First-principles data

GW (G₀W₀@PBE) predicts that ordered Ga$_{0.25}$Al$_{0.75}$As [Amm2] (+2.4% biaxial strain in the (100) plane) has a computed minimum direct band gap of 1.611 eV. In the lab, unstrained Ga0.25Al0.75As (alloy, F-43m) shows a smallest direct gap of 2.42 eV (300 K, Schottky barrier photoresponse). MACE-MPA-0 (machine-learned potential) gives ZnLiAs [F-43m] (on the lattice of LiZnP) a longitudinal sound velocity v$_l$ (polycrystalline) of 5.191 km s⁻¹, a speed of sound (shear waves, polycrystal) of 2.717 km s⁻¹ and a Θ$_D$ (elastic) of 360.0 K.